With r²SCAN+rVV10, we obtain for one Cd atom on free-standing graphene with a four-atom hole (one C and its three neighbours) (at the transition state for passing through) (remark: the saddle is unconfirmed) an atom-to-midplane distance of the sheet of 0.84 Å, a Bader charge of Cd of 0.99 e, a site-projected moment of Cd (Hirshfeld scheme) of 0.09 μ_B, a total magnetic moment of 0 μ_B, a nearest-neighbor Cd–C distance of 2.21 Å and a deformation energy of the sheet of 1.91 eV.

Calculations on the reaction Mo(MeCp)(CO)2(NO) → Mo(MeCp)(CO)(NO)* + CO (Mo(MeCp)(CO)2(NO) = dicarbonyl(methylcyclopentadienyl)(nitrosyl)molybdenum) on hydroxylated m-ZrO2(-111) slab carrying 4.5 bridging OH per nm² (lateral cell area: 1.33 nm²) with rev-vdW-DF2//r²SCAN+rVV10 (remark: r2SCAN+rVV10 missed its lab check on barriers; a lower path may exist) yield a transition-state energy relative to the adsorbed state of 1.04 eV and a ΔE‡ relative to the separated reactants of 0.21 eV.

With ωB97X-D3(BJ), we obtain for gaseous GeH3(SH)⁻ (doublet, anion of: (sulfanyl)germane) (remark: the ion is at best metastable) a highest spin population (Hirshfeld) on one monatomic H ligand of the Ge center of 0.13 and a Hirshfeld spin population on the sulfanyl ligand of 0.32.

With r2SCAN meta-GGA, we obtain for an interstitial C atom (C_i) in wurtzite aluminum nitride (charge -2, Cs symmetry, atom: the defect's C, with 1 N and 4 Al as neighbours) a highest single-atom vibrational wavenumber with all other atoms frozen of 981 cm-1, a single-atom vibrational frequency along the axis of intermediate stiffness with all other atoms frozen of 709 cm-1 and a lowest vibrational wavenumber from the single-atom partial Hessian (all other atoms frozen) of 636 cm-1.

With r²SCAN on PBEsol geometries, we obtain for randomly distributed Al_Os substitutional defects in Os2Al3 (I4/mmm) (concentration 15% on the osmium sublattice, 6.0 per 100 sites overall) a rough proportion of the projected density of states (PDOS) at the Fermi energy due to aluminum of 17 % and a rough proportion of the projected density of states (PDOS) at the Fermi energy due to osmium of 83 %.

With r2SCAN meta-GGA, we obtain for an interstitial Al atom (Al_i) in cuprite cuprous oxide (remark: this charge state isn't settled) a nearest-neighbour Al–O distance, charge state +3 of 1.80 Å and a nearest-neighbour Al–O distance, charge state +1 of 1.78 Å.

With TASK on r²SCAN geometries, we obtain for H-substituted beta-Ga2O3 (C2/m, O-site fraction 1.67%, dopant concentration 9.5×10²⁰ cm⁻³) (neutral dopant in a periodic supercell, site coordinated by 3 Ga (1 tetrahedral), undoped r2SCAN lattice parameters, Cs site symmetry, without SOC) (remark: not checked against measurements; another form is close in energy, and other methods may prefer it; the Fermi level is uncertain) an EF − E_CBM of 0.783 eV.

Calculations on the aqueous cleavage of the Si-O bond of Si(OH)3-OCH3 (a cluster model of deposited SiO2) by HF (microsolvated by 3 extra waters, 1 mol/L etchant, associative route) with DLPNO-CCSD(T)/CBS//B3LYP-D4 plus ωB97M-V/SMD solvation (remark: this method missed its lab check) yield a ΔG(separated reactants → reactant complex) at 25 °C of 18.7 kJ mol⁻¹, a G_rel of the 1st TS (forming Si–F bond, 25 °C, zero at separated reactants) of 72.1 kJ mol⁻¹, a G(first intermediate, adduct) − G(separated reactants) at 25 °C of 41.7 kJ mol⁻¹, a G_rel of the 2nd TS (2 H transfers, T = 25 °C, zero at isolated reactants) of 51.4 kJ mol⁻¹, a ΔG(IM2) relative to isolated reactants (adduct, T = 25 °C) of 17.1 kJ mol⁻¹ and a G_rel of the 3rd TS (Si-O bond-breaking step, T = 25 °C, zero at isolated reactants) of 19.6 kJ mol⁻¹.

Calculations on an isolated slab with 8 metal-atom layers built from bulk P42/nmc HfO2 in the (100) orientation (reference cell for hkl: 3.6 × 3.6 × 5.2 Å, O → NH substitutions per face: 3 per 37 Å²) with r²SCAN+rVV10 (remark: not checked against measurements; it may have no barrier to the lower form; only metastable) yield a cation sublattice layer spacing L1–L2 (L1 at the surface, both faces averaged) of 1.518 Å, a cation sublattice layer spacing L2–L3 (L1 at the surface, both faces averaged) of 1.874 Å, a cation sublattice layer spacing L3–L4 (L1 at the surface, both faces averaged) of 1.811 Å and a cation sublattice layer spacing L4–L5 (L1 at the surface, both faces averaged) of 1.748 Å.

With r²SCAN+rVV10, we obtain for a C atom (bonded to 3 H and C) of intact adsorbed EtOH on clean MgO(100) surface (surface coverage 0.71 nm⁻²) a d(C–H) of 1.09 Å, a bond length d(C-C) of 1.51 Å and a z − z(top heavy atom of the adsorbate-free surface) of 3.5 Å.

Calculations on an isolated slab with 8 metal-atom layers built from bulk P42/nmc Hf0.5Zr0.5O2 in the (112) orientation (indexed using lattice parameters 3.6, 3.6 and 5.2 Å, alternating planes of hafnium and zirconium, uptake of 1 HF per 37 Å² cell on each face) with r²SCAN+rVV10 (remark: not checked against measurements; it may have no barrier to the lower form; sensitive to the arrangement of H; only metastable) yield a layer-resolved ECoN, cation layer 7 from the higher-E_vac surface of 6.1 and a layer-resolved ECoN, cation layer 8 from the higher-E_vac surface of 5.6.

With r2SCAN meta-GGA, we obtain for an In atom (bonded to 5 O; 3.35 Å from the defect) at an O vacancy holding one H (charge -1; as H on metal; the missing O was bonded to 3 In and 1 Zn; nearest metals In at 1.7 Å, Zn at 2.1 Å, In at 2.5 Å, In at 2.6 Å and In at 3.4 Å) in amorphous In-Ga-Zn oxide (In:Ga:Zn = 5:1:3) (remark: not checked against measurements; a learned potential made the glass; it may ionize in a larger cell; metals trap two of the electrons, and in HSE06 such forms are almost never as stable as charge +1; without the cell's charged background, about 0.2 eV higher per unit of positive charge; with the core hole its sign may differ) an In 1s XPS binding energy shift (initial-state approximation) referenced to the mean of all In sites in the defect-free film of -0.27 eV and an initial-state ΔBE(In 1s) vs. the same atom without the defect of -0.08 eV.

Calculations on a Ga atom (bonded to 5 O; 3.44 Å from the defect) at an O vacancy (charge +2; the missing O was bonded to 3 In and 1 Zn; nearest metals Zn at 2.1 Å, In at 2.2 Å, In at 2.3 Å, In at 2.3 Å and Ga at 3.4 Å) in amorphous In-Ga-Zn-O (In:Ga:Zn = 10:1:1) with HSE06 on r²SCAN geometries (remark: such values missed their lab check; a learned potential made the glass) yield a ⁷¹Ga quadrupole coupling C_Q (eQV_zz/h) of -6.1 MHz.

With r²SCAN-D4//ωB97X-D3(BJ), we obtain for the gas-phase electron-impact dissociative ionization CoOCl + e⁻ → O⁺ + CoCl + 2e⁻ (remark: not checked against measurements) a 0 K thermochemical limit for the reaction of 18.48 eV.

With HISS, we obtain for Sc on In's site in bixbyite In2O3 (Ia-3) (on the In site with 6 O neighbours at a mean 2.19 Å, net spin 1 μB at charge +1 and 0 μB at charge 0) a total mass-weighted distortion ΔQ (+1/0) of 3.19 amu^½ Å and a ΔR_max between charge states +1 and 0 of 0.26 Å.

With RPBE on r²SCAN geometries, we obtain for vacancy-mediated Ag diffusion in titanium nitride (Fm-3m) (N-site substitutional–vacancy pair, vacancy also on the N site) (remark: not checked against measurements) an impurity–vacancy binding energy (positive if attractive) of 0.04 eV.

Calculations on Mo impurity in tungsten (Im-3m) with r2SCAN meta-GGA (remark: this method missed its lab check on differences between solutes) yield an equilibrium activation enthalpy of vacancy-assisted diffusion, with its most stable site as the zero of energy of 5.46 eV.

Calculations on the reaction NH3(g) → N(surface) + 3/2 H2(g) on initially bare Cu(111), after adsorbing 13.7 N per nm² (0.66 nm² cell) with RPBE//r²SCAN+rVV10 (remark: r2SCAN+rVV10 missed its lab check; a rebuilt layer, which a real surface needn't reach) yield a mean ΔE_rxn from zero up to this coverage of 2.33 eV.

With B2GP-PLYP-D3(BJ)//ωB97X-D3(BJ), we obtain for the gas-phase dissociative electron attachment e⁻ + MoCpH → MoH⁻ + Cp (remark: not checked against measurements; a ground state's spin is unsure; spin-contaminated) a 0 K thermochemical limit for the reaction of 2.93 eV.

Calculations on polar orthorhombic (Pca21) Hf0.5Zr0.5O2 with Ce on 6.25% of the cation sites ((111) film, +2% biaxial strain, Hf15Zr15Ce2O64 SQS cell, homogeneous polarization switching via the tetragonal phase) with r2SCAN meta-GGA (remark: not checked against measurements; the tetragonal structure is distorted) yield a barrier height for polarization switching of 33.5 meV per formula unit, an energy of the switched state referenced to the as-built state, dopants staying on the same sites of -4.5 meV per formula unit and a c-axis spontaneous polarization, half the polarization change on switching of 43.2 μC/cm².

With HSE06 on r²SCAN geometries, we obtain for a Ga atom (bonded to 5 O at 1.88 to 2.08 Å) in amorphous In-Ga-Zn-O (In:Ga:Zn = 2:3:1) (pristine, quenched model 1) (remark: such values missed their lab check; a learned potential made the glass) a ⁷¹Ga quadrupole coupling C_Q (eQV_zz/h) of 16.8 MHz.

Calculations on a Ga atom (with a share of the trapped electrons; neighbours O at 1.86, 1.90 and 1.99 Å; nearest metal In at 2.55 Å; 1.61 Å from the defect) at an O vacancy (charge 0; the missing O was bonded to 1 In and 2 Ga; nearest metals Ga at 1.6 Å, In at 2.2 Å, Ga at 3.1 Å, Ga at 3.7 Å and In at 3.8 Å) in amorphous In-Ga-O with In:Ga = 1:1 with r2SCAN meta-GGA (remark: not checked against measurements; a learned potential made the glass; with the core hole its sign may differ) yield a Ga 1s XPS binding energy shift (initial-state approximation) referenced to the mean of all Ga sites in the defect-free film of 0.14 eV and an initial-state ΔBE(Ga 1s) vs. the same atom without the defect of 0.23 eV.

With r²SCAN-D4//ωB97X-D3(BJ), we obtain for the dipolar dissociation (DD) channel e⁻ + SnBr3I → Br⁻ + [SnBr2I]⁺ + e⁻ (gas phase) (remark: not checked against measurements) a 0 K thermochemical limit for the reaction of 7.66 eV.

Calculations on an F atom (bonded to 2 Al of the surface) of reacted XeF2 (split into Xe (with no bond to the surface) and 2 × F (on Al)) on amorphous Al2O3 surface at a coverage of 7.2 OH per nm² (surface coverage 0.90 nm⁻²) with r²SCAN ΔSCF on r²SCAN+rVV10 geometries (remark: its lab check passed, but had no case like this; one small patch, and a learned potential made the glass; the surface is metastable, as it has a lower form; other products may be lower) yield a F 1s core-electron binding energy (CEBE) from the adsorbate-free substrate's vacuum level on a scale anchored to one measured line of 690.06 eV.

Calculations on ScPdSn (P-62c) (crystal structure from r2SCAN) with r²SCAN+SOC + Boltzmann transport with a constant mean free path (remark: the same calculation in r2SCAN missed its lab check; a component's sign depends on the scattering that is assumed; so anisotropic that a polycrystal's value can lie far from the mean) yield an ordinary RH (B ∥ a, B → 0, 295 K) of 2.46 ×10⁻¹⁰ m³/C, an ordinary Hall coefficient R0 in the low-field limit (T = 295 K, H ∥ c, negative for electrons) of 1.97 ×10⁻¹⁰ m³/C and a low-field ordinary Hall constant at 295 K, averaged over field directions (positive if hole-like) of 2.29 ×10⁻¹⁰ m³/C.

With r2SCAN meta-GGA, we obtain for diamond-structure Ge (Fd-3m) in which Sb replaces 1.56% of the atoms (N_Sb = 6.8×10²⁰ cm⁻³) (periodic array of neutral dopants, at the undoped r2SCAN lattice, conduction band edge taken at L) (remark: the same calculation in HSE06 missed its lab check) a relative change in optical effective mass due to spin-orbit coupling for the undoped host with rigid bands at the same electron density of 0.0 %.

With rev-vdW-DF2, we obtain for HMe-amd adsorbed on Si-terminated MnP-type RhSi(011) (axes b < a < c) (HMe-amd: N,N'-dimethylacetamidine) (remark: this method missed its lab check on binding energies) a harmonic Gibbs free energy of adsorption at 10 Pa and 200 °C of -0.70 eV, a harmonic Gibbs free energy of adsorption at 10 Pa and 300 °C of -0.43 eV and a harmonic Gibbs free energy of adsorption at 10 Pa and 400 °C of -0.16 eV.

Calculations on a Zn atom (neighbours O at 1.94, 1.99 and 2.09 Å; H at 1.80 and 1.95 Å; nearest metal Zn at 2.96 Å; 1.8 Å from the defect) at an O vacancy holding two H (charge +1; as two H on metals; the missing O was bonded to 2 In and 2 Zn; nearest metals Zn at 2.0 Å, In at 2.0 Å, Zn at 2.2 Å, In at 2.9 Å and Ga at 3.0 Å) in amorphous In-Ga-Zn-O (In:Ga:Zn = 1:1:4) with HSE06 on r²SCAN geometries (remark: a learned potential made the glass; the structure isn't a minimum in HSE06; this form is never the stable one in HSE06) yield a s contribution to the local spin moment in the PAW sphere of -0.008 electrons, a p component of the local spin magnetization in the PAW sphere of 0.000 electrons and a d contribution to the atomic spin moment inside the PAW sphere of 0.046 electrons.

Calculations on an S atom (in CH3S; bonded to C, and to 3 Mo of the surface) of reacted MeSH (split into CH3S (on Mo) and H (on Mo)) on Mo(110) (clean surface) (surface coverage 0.89 nm⁻²) with RPBE ΔSCF on r²SCAN+rVV10 geometries (remark: its lab check passed, but had no case like this; other products may be lower) yield a S 2p3/2 BE (vs. EF, one-point calibration to experiment) of 162.88 eV.

Calculations on the (110) niobium carbide surface (Fm-3m) (step-cut slab, t = 15.8 Å, 2D cell 4.48 × 6.34 Å, C atom nearest the vacuum) with r2SCAN meta-GGA (remark: may depend on the slab's thickness; r2SCAN probably overstates the clean faces' magnetism) yield a Bader charge of -1.64 e and a shortest C-Nb interatomic distance of 2.196 Å.

Calculations on substitutional Cl on the O site in amorphous In-Ga-O (In:Ga = 2:1) (on a fourfold-coordinated O site with In neighbors at 2.08, 2.14, 2.15 and 2.40 Å in the defect-free host) with DD-PBE0 (remark: a learned potential made the glass; not checked against measurements; one site in one model) yield a ΔE for filling V_O with ½Cl2 (q = 0 → +1, EF = E_CBM, negative if favorable) of -0.76 eV and a ΔE for filling V_O with ½Cl2 (q = +2 → +1, EF = E_CBM, negative if favorable) of -1.08 eV.

With scalar-relativistic MP2, we obtain for the F + Re system (two neutral atoms in free space) (lowest electronic state found, relative to the separated-atom limit) (remark: not checked against measurements) an interaction energy at a separation of 0.6 Å of 529.3 eV and an interaction energy at a separation of 0.7 Å of 290.7 eV.